Formula & Case & Method & Remark & Electronic energy of reaction [eV] & ΔG at 200 °C with each gas at 1 bar [eV] & ΔG at 300 °C with each gas at 1 bar [eV] & ΔG at 400 °C with each gas at 1 bar [eV] \\
\hline
the reaction Mo(C6H6)2(g) + 6 O2(g) → Mo(s) + C6H6(g) + 6 CO2(g) + 3 H2(g) & - & rev-vdW-DF2 & this method missed its lab check, putting depositions too far uphill & -25.06 & -27.14 & -27.50 & -27.87 \\
the reaction Ru(acac)3(g) + 19/2 O3(g) → Ru(s) + 9 CO2(g) + 6 CO(g) + 21/2 H2O(g) & acac: acetylacetonate & optB88-vdW//rev-vdW-DF2 & this method missed its lab check, putting depositions too far uphill & -64.71 & -75.48 & -77.68 & -79.85 \\
reaction Rh(acac)3(g) + 3/2 BH3(g) → Rh(s) + 3/2 BH2OC(CH3)(CHC(CH3)(O))(g) + 3/2 Hacac(g) & Hacac: acetylacetone (enol), acac: acetylacetonate & RPBE//rev-vdW-DF2 & this method missed its lab check, putting depositions too far uphill & -3.52 & -3.99 & -4.11 & -4.22 \\